DFT results

formula; case; theory; remark; result
SiCl2 adsorbed on the clean Rh(111) surface; adsorbed as the whole molecule, 1.01 per square nanometre; rev-vdW-DF2; "the same calculation in r2SCAN+rVV10 missed its lab check; at best metastable, as a reacted form is lower in r2SCAN+rVV10"; electronic adsorption energy ΔE_ads, exothermic negative -3.42 eV
TaCl5 + bare siloxane-terminated α-quartz SiO2(0001) system; adsorbed as the whole molecule, 0.70 per square nanometre; RPBE-D3//r2SCAN+rVV10; not checked against measurements; electronic adsorption energy ΔE_ads, exothermic negative -0.44 eV
SiH2(NHtBu)2 adsorbed on bare Si(100), with buckled dimers (p(2×2)); adsorbed as the whole molecule, 0.42 per square nanometre; RPBE-D3//r2SCAN+rVV10; "the same calculation in r2SCAN+rVV10 missed its lab check; at best metastable, as a reacted form is lower in r2SCAN+rVV10"; electronic adsorption energy ΔE_ads, exothermic negative -1.50 eV
SiH3N(C(CH3)(NCH3))(CH3) adsorbate on the Ru(10-15) slab; -; r2SCAN+rVV10//rev-vdW-DF2; the same calculation in rev-vdW-DF2 missed its lab check; "adsorbate binding energy (negative = attractive) -5.27 eV; formation energy relative to CH4(g), NH3(g), SiH4(g) and H2(g) -0.40 eV"
Si2H6 on Mo(110) with 2.9 preadsorbed (CH3)3CN per nm²; simulation cell of 1.75 nm² in the surface plane; r2SCAN+rVV10//rev-vdW-DF2; "the same calculation in rev-vdW-DF2 missed its lab check on clean surfaces; it may split as it lands"; adsorbate binding energy (negative = attractive) -0.30 eV
SiCl3CH3 adsorbate on Cu(111); -; rev-vdW-DF2; this method missed its lab check; "adsorbate binding energy (negative = attractive) -0.41 eV; formation energy relative to CH4(g), SiH4(g), HCl(g) and H2(g) -2.79 eV"
In(acac)3 adsorbed on bare β-Ga2O3(010); adsorbed as the whole molecule, 0.49 per square nanometre; ωB97M-V//r2SCAN+rVV10; "not checked against measurements; partly dissociated, with a bond stretched by over 18%; the surface is metastable, as it has a lower form"; electronic adsorption energy ΔE_ads, exothermic negative -5.98 eV
atomic F adsorbed on hydroxylated monoclinic HfO2(-111), with 2.3 terminal OH and 2.3 bridging OH per nm²; adsorbate density 0.76 nm^-2; RPBE-D3//r2SCAN+rVV10; not checked against measurements; "electronic adsorption energy ΔE_ads, exothermic negative -2.59 eV; adsorption energy per half F2 molecule consumed, free F2 as reference -1.61 eV"
CH4 on a fluorinated rutile SnO2(110) slab with 4.7 terminal and 4.7 bridging F per square nanometre; adsorbed as the whole molecule, 0.78 per square nanometre; ωB97M-V//r2SCAN+rVV10; "not checked against measurements; depends on the slab's thickness"; electronic adsorption energy ΔE_ads, exothermic negative -0.17 eV
GeH4 adsorbed on Ir(111), with a quarter layer of O in fcc hollows (2×2); coverage 0.98 per nm², intact; vdW-DF2; "not checked against measurements; at best metastable, as a reacted form is lower in r2SCAN+rVV10"; electronic adsorption energy ΔE_ads, exothermic negative -0.22 eV
atomic H adsorbed on Ge(100)-(2×1), with one H on each dimer atom; adsorbate density 0.78 nm^-2; HSE06-D3//r2SCAN+rVV10; "not checked against measurements; at best metastable, as a reacted form is lower in r2SCAN+rVV10; a bond of the surface opens"; "electronic adsorption energy ΔE_ads, exothermic negative -1.28 eV; adsorption energy per half H2 molecule consumed, free H2 as reference 0.98 eV"
B(OEt)3 adsorbed on hydroxylated α-Al2O3(0001), with 15.3 bridging OH per nm²; adsorbed as the whole molecule, 0.73 per square nanometre; RPBE-D3//r2SCAN+rVV10; not checked against measurements; electronic adsorption energy ΔE_ads, exothermic negative -1.02 eV